DFT results

MnCoRhGe in F-43m, transition: Curie
functional: PBE force theorem, Monte Carlo
TC (magnetic force theorem): 932 K

RaBaTh2O6 in Fm-3m
functional: HSE
ΔEf: -3.34 eV per atom

AgCuHgI4 in I-4
functional: Slack's formula on r2SCAN+rVV10's elastic constants
κL (Slack, 300 K): 0.4 W/m·K

Ra2AcNbO6 in R-3
functional: HSE
ΔEf: -2.99 eV per atom

Mg2CrRuO6 in P-31c
functional: r2SCAN+rVV10
mass density: 4.89 g/cm^3
energy above the convex hull of competing phases: 54 meV/atom
E_coh per atom: 5.33 eV per atom

RbAu2Br7 in P-1
functional: r2SCAN+rVV10
calculated electronic band gap: 0.88 eV

SmZn4 in I4/mmm
functional: GGA-PBE
ΔEf: -0.32 eV per atom

BaMoAl4Ge2 in P4/mmm
functional: r²SCAN
highest magnetic moment on any atom: 0.89 μ_B
saturation magnetization: 0.00 T
absolute spin polarisation at the Fermi level: 0.0 %
min(E_non-FM) − EFM: -13.2 meV per magnetic atom

YNi4Sn in F-43m
functional: r²SCAN
ΔEf: -0.33 eV per atom

SrFe2Si2 in I4/mmm, spin-unpolarized
functional: r²SCAN
mass density: 5.00 g/cm^3
E_coh per atom: 4.27 eV per atom
density of states at the Fermi level: 0.65 per eV per atom

PaTaN3 in R3c
functional: r²SCAN
ΔEf: -1.56 eV per atom

Mn7Al2O10 in P1
functional: r2SCAN+U
atomic volume: 13.0 A^3/atom

UZrO4 in P4/mmm
functional: r²SCAN
calculated electronic band gap: 0.00 eV

Cu4In in I4/m
functional: r²SCAN
magnetic moment: 0.00 Bohr magnetons per atom

GaPaCl6 in R3
functional: r²SCAN
atomic volume: 34.2 A^3/atom

U5O13 in P3m1
functional: the learned potential PET-OMATPES, at its own relaxed structure and not DFT's
equilibrium volume predicted by a machine-learned interatomic potential: 13.21 A^3/atom
MLFF-predicted E_form after MLFF relaxation: -3.284 eV per atom
machine-learned force field energy above the hull of competing phases at MLFF-optimised geometries: 222 meV/atom